Calculated properties

We ran PBEsol on Si self-diffusion in bulk diamond-cubic Si (charge 0) (remark: not checked against measurements) and found that its migration barrier of the Si self-interstitial is 0.31 eV.